Computed values

At the r2SCAN molecular dynamics level, the recoil ejection of S from the surface of S/Cu(110) at a coverage of 16.7 atoms/nm² (kick along the outward normal to the S atom, which has 4 S-Cu bonds to the surface and is outermost, 0.72 nm² cell at 0 K) (remark: this method missed its lab check on differences between elements' cohesive energies) shows a threshold recoil energy of 5.58 eV and a ratio of the threshold recoil energy to the frozen-atom removal energy of 1.09. According to r2SCAN molecular dynamics, the recoil ejection of OH from the surface of Si0.5Ge0.5(100)-(2×1), with one H on each dimer atom, then modified (added O: 19.6 per nm²) (kick along the outward normal to the group OH as a whole, which has 1 O-Si bond to the surface and whose O lies 1.43 Å below the highest atom, 1.22 nm² cell at 0 K) (remark: not checked against measurements; the threshold for a recoil of one of its atoms alone could be quite different) has a threshold recoil energy of 7.06 eV and a ratio of the threshold recoil energy to the frozen-atom removal energy of 1.20.